Simulation summary

[r2SCAN] Au2Zn8Sn (C2/m): imaginary part of the interband dielectric function at 3 eV = 5.1, imaginary part of the interband dielectric function at 5 eV = 2.5